r²SCAN+rVV10 run on methylated a-SiO2 representing SiOCH, with surface densities of 2.8 nm⁻² for Si-CH3 and 1.4 nm⁻² for OH, reaction O-H* + GeH4 → O-GeH3* + H2, 1.45 nm² cell (remark: one patch of a glass that a learned potential made; the slab may have a lower form) finished: d_Ge-O (new bond, product state) = 1.79 Å
r²SCAN+rVV10 run on monoclinic (P21/c) ZrO2 with Te on 6.25% of the cation sites, stress-free, one quasi-random Zr30Te2O64 cell (remark: not checked against measurements) finished: Hill bulk modulus, B_H = 184 GPa, isotropic aggregate shear modulus, (G_V + G_R)/2 = 88 GPa
DFT (r2SCAN) run on MgO, B_Mg–B_Mg center, charge 0, C2 symmetry, atom: one of the defect's two B, with 3 O, 1 B and 3 Mg as neighbours (remark: the structure may be metastable in r2SCAN) finished: on-site force constant along the stiffest axis (all other atoms fixed) = 47.3 eV/Å², intermediate principal value of the onsite force-constant tensor Φ_ii (all other atoms clamped) = 19.5 eV/Å², lowest eigenvalue of the single-atom Hessian (all other atoms frozen) = 14.1 eV/Å²
RPBE//rev-vdW-DF2 run on the reaction CH2NC(CH3)NC* + O* → CHNC(CH3)NC* + OH* on Ru(10-15) (remark: not checked against measurements) finished: energy change of the surface reaction, each species adsorbed on its own = 0.36 eV
PBEsol on r²SCAN geometries run on Cu (Fm-3m, no. 225), substitutional Bi solute on the Cu site at a coherent (111) twin boundary (remark: not checked against measurements) finished: E_seg at the site nearest the fault plane, negative for binding = -0.075 eV
r²SCAN+rVV10 run on lone manganese atom on a free-standing one-layer 1T-HfS2 membrane with one missing S atom in the top face (remark: not checked against measurements) finished: through-sheet diffusion barrier from above, starting at the landing site = 2.17 eV, penetration barrier from below, relative to the landing site = 2.25 eV
r²SCAN on r²SCAN+rVV10 geometries run on glassy HfSiO4, one H2 molecule (remark: not checked against measurements; a learned potential made the glass; in some cells the top is approximate, as no saddle converged) finished: median permeation barrier over 5 cells (highest point on the lowest-barrier path through the glass, relative to the free gas) = 0.67 eV, diffusion energy barrier ΔE_diff (top of the easiest pathway through the glass, with the lowest-energy site as zero), median value for 5 cells = 0.73 eV
HSE06+rVV10 on r²SCAN+rVV10 geometries run on one Ni adatom on freestanding perfect h-BN monolayer with the in-plane lattice expanded by 6% biaxially (remark: not checked against measurements) finished: barrier to cross the sheet from its landing position = 2.11 eV
r²SCAN+SOC + Boltzmann transport with a constant relaxation time run on Sc9Ni5Ge8 (Immm), r2SCAN structure, axes a < b < c (remark: the same calculation in r2SCAN missed its lab check on Hall coefficients for a constant mean free path; a component's sign depends on the scattering that is assumed; may not be converged; so anisotropic that a polycrystal's value can lie far from the mean) finished: ordinary Hall effect (OHE) coefficient in a weak a-axis magnetic field at 295 K (negative for electrons) = 5.42 ×10⁻¹⁰ m³/C, 295 K ordinary Hall coeff. (low field, B along b, − for electrons, + for holes) = 0.438 ×10⁻¹⁰ m³/C, ordinary part of the weak-field Hall coefficient at 295 K for H//c (R_H < 0 if electron-like) = -0.140 ×10⁻¹⁰ m³/C, ordinary ⟨R_H⟩ (295 K, B → 0, orientation average) = 1.91 ×10⁻¹⁰ m³/C
RPBE run on L12 Al3Sc (Pm-3m) (remark: not checked against measurements) finished: spin-summed Fermi surface area = 22.9 Å⁻², ⟨v_F⟩ = 8.72 ×10⁵ m/s, N(E_F) = 0.328 states/(eV atom)
DFT (r2SCAN) run on amorphous InGaZnO_x (In/Ga/Zn molar ratio 1/1/2), O atom (bonded to 2 In and 2 Zn at 1.92 to 2.16 Å), defect-free, quenched sample 4 (remark: such values missed their lab check; a learned potential made the glass) finished: ¹⁷O C_Q = 2.14 MHz, electric field gradient asymmetry parameter = 0.55
transition-state theory on optB88-vdW//r²SCAN+rVV10 (no better than guessing on published processes) run on bare Ru(0001) versus amorphous SiO2 with 4.1 OH per nm², initial uptake of (benzene)(1,3-cyclohexadiene)ruthenium after the inhibitor bis(dimethylamino)dimethylsilane (100 Pa; a layer with a one-molecule gap in each cell wherever it stays), precursor at 10 Pa (remark: r2SCAN+rVV10 missed its lab check on sticking probabilities; first steps on ideal surfaces, not a film's selectivity; one patch of a glass that a learned potential made; the limits are for a further step that takes 1 s or no time; the slab has a lower form; this approach missed its lab check on selectivity; uptake on Ru(0001) may be too high; uptake on SiO2 is rough) finished: minimum log10 ratio of the uptake rate on Ru(0001) to that on SiO2 at 350 °C = 12.6, upper estimate of log10 of the uptake rate on Ru(0001) relative to SiO2 at 350 °C = 15.4